Task: estimate the DFT-PBEsol result for Co2CuAl (C2/c).
Answer: density of electronic states g(E) within roughly 0.2 eV on either side of the Fermi level 1.056 states/eV per atom, spin polarization near EF -45.82 % and maximum site-projected spin moment 1.101 μ_B

Task: estimate the PBE+D3(BJ) result for an ultrathin sheet of Fe2SSe (P4mm, No. 99) (3 layers) (remark: doubtful).
Answer: density of electronic states g(E) within roughly 0.2 eV on either side of the Fermi level 0.617 states/eV per atom

Task: estimate the DFT-PBEsol result for a (110)-oriented film of TiZn (about 9 Å thick, with Al for the outermost Zn).
Answer: density of electronic states g(E) within roughly 0.2 eV on either side of the Fermi level 0.967 states/eV per atom, spin polarization near EF -9.09 % and maximum site-projected spin moment 0.240 μ_B

Q: What does DFT (LDA) give for SrAg2Sn2 (I4/mmm, No. 139)?
A: The density of electronic states g(E) within roughly 0.2 eV on either side of the Fermi level is 0.316 states/eV per atom.

Q: What does DFT-PBEsol give for full-Heusler VCo2Sn?
A: The density of electronic states g(E) within roughly 0.2 eV on either side of the Fermi level is 1.193 states/eV per atom, the ⟨vF⟩ is 1.483 10⁵ m/s and the maximum site-projected spin moment is 1.017 μ_B.

Task: estimate the DFT (r2SCAN) result for the (11-20) surface of Ti2AlC MAX phase (P63/mmc) (4.6 Å film).
Answer: density of electronic states g(E) within roughly 0.2 eV on either side of the Fermi level 0.743 states/eV per atom

Q: What does DFT (LDA) give for Ag2CuAl(010) (Cm, No. 8) (4.4 Å film)?
A: The density of electronic states g(E) within roughly 0.2 eV on either side of the Fermi level is 0.535 states/eV per atom.

Q: What does vdW-DF-cx give for ScSn3(0001) (P6_3/mmc, No. 194) (8.4 Å film) (remark: doubtful)?
A: The density of electronic states g(E) within roughly 0.2 eV on either side of the Fermi level is 0.709 states/eV per atom.

Task: estimate the DFT-PBEsol result for the (10-10) surface of Si2CGe (P63mc) (11.8 Å film).
Answer: density of electronic states g(E) within roughly 0.2 eV on either side of the Fermi level 0.265 states/eV per atom

Task: estimate the DFT-PBEsol result for Li2RuSb2 (Cmcm, No. 63).
Answer: density of electronic states g(E) within roughly 0.2 eV on either side of the Fermi level 0.460 states/eV per atom

Task: estimate the DFT (LDA) result for a (100)-oriented film of Cu3Si (tricopper silicide) (about 7 Å thick, with Au for the outermost Cu).
Answer: density of electronic states g(E) within roughly 0.2 eV on either side of the Fermi level 0.384 states/eV per atom

Task: estimate the WC result for HfVO4(100) (P-42_1m, No. 113) (9.3 Å film) (remark: doubtful).
Answer: density of electronic states g(E) within roughly 0.2 eV on either side of the Fermi level 0.189 states/eV per atom